1. La4BiTe3(100) surface (I4/mmm, tetragonal): r2SCAN+rVV10 surface energy 0.61 J m⁻²
2. Y4Ni3Zn (Pm, monoclinic): r²SCAN modulus of rigidity 23 GPa, E 63 GPa
3. Au2SiO3 (P212121): the study of doping limits (r2SCAN, against HSE06's band edges) n-type dopability limit below the conduction-band minimum (CBM) 1.293 eV, p-type doping limit above the VBM -0.44 eV
4. Fe11Si5(100) surface (Pm-3m, cubic): BEEF-vdW, on RPBE's structures adsorption energy ΔE_S calculated with the BEEF-vdW functional -2.82 eV